Simulation summary

We ran DFT-r2SCAN on P at the Σ7 (21-30)[0001] symmetric tilt grain boundary in hcp Ru (1.64 solute atoms per nm²) (remark: this method missed its lab check) and found that its impurity segregation energy at its preferred segregation site, relative to its preferred site in bulk ruthenium (negative if bound) is -2.17 eV.